When a neutral Pt vacancy (site 1 of 3) in TiPt3Si4 (space group Pm) (32-atom cell) is calculated with DFT-r2SCAN, the density of states within about 0.4 eV of the Fermi level is 0.424 states/eV per atom.
We ran WC on Co3NiSi8 (space group #221) and found that its density of states within about 0.4 eV of the Fermi level is 0.281 states/eV per atom.
We ran revPBE on Fe2CoNiB2 (space group #8) and found that its density of states within about 0.4 eV of the Fermi level is 0.816 states/eV per atom, its spin polarisation near the Fermi level is -39.22 % and its largest spin moment on one atom is 2.034 μB.
We ran DFT (LDA) on Ti4CN3 (space group Pmmm) and found that its density of states within about 0.4 eV of the Fermi level is 0.356 states/eV per atom.
We ran DFT-r2SCAN on CoNiSi4 (space group R-3m) and found that its density of states within about 0.4 eV of the Fermi level is 0.162 states/eV per atom.
We ran DFT-PBEsol on Ir2PtNiSi4 (space group #6) and found that its density of states within about 0.4 eV of the Fermi level is 0.250 states/eV per atom.
We ran DFT-PBE on tin incorporated on the silicon sublattice (SnSi) in C54 TiSi2 (4.17% Sn-doped, under -3% (010) epitaxial strain) and found that its density of states within about 0.4 eV of the Fermi level is 0.353 states/eV per atom.
We ran PW91 on silicon incorporated on the arsenic sublattice (SiAs) (site 1 of 2) in Ga4As3Bi (space group #25) (with 8.33% silicon) and found that its density of states within about 0.4 eV of the Fermi level is 0.094 states/eV per atom.
When ordered HfZrTa0.5Nb0.5N3 (space group #38) is calculated with DFT-r2SCAN, the density of states within about 0.4 eV of the Fermi level is 0.318 states/eV per atom and the energy of mixing from HfZrNbN3 and HfZrTaN3 in the I4mm structure is -1.527 meV/atom.
When chlorine incorporated on the sulfur sublattice (ClS) in 3R-Nb2CS2 (1/14 substitution) is calculated with rev-vdW-DF2, the density of states within about 0.4 eV of the Fermi level is 0.309 states/eV per atom.
When Mo substituting for Ta in Ta4BC (space group P4/mcc) (1 in 16) is calculated with DFT-r2SCAN (remark: doubtful: the cells may differ in a second way, such as a distortion that only some of them made, so their differences needn't come from the stated change), the density of states within about 0.4 eV of the Fermi level is 0.407 states/eV per atom.
When NbO (space group #221) is calculated with DFT-PBE, the density of states within about 0.4 eV of the Fermi level is 0.398 states/eV per atom.